{"formula": "O vacancy in the interface region of SiO2 on Si(001), model 3", "case": "5.7 Å into the amorphous SiO2 from interface 1, total charge 0, reaction: Si-Si + H2O → Si-OH + H-Si", "xc": "RPBE + transition-state theory with a kT/h prefactor", "remark": "one path at one site in one model; not checked against measurements", "log10 of the zero-point-corrected forward rate per second (at 125 °C)": -10.5, "log10 of the zero-point-corrected forward rate per second (at 400 °C)": -0.7, "log10 of the zero-point-corrected reverse rate per second (at 125 °C)": -23.6, "log10 of the zero-point-corrected reverse rate per second (at 400 °C)": -8.5}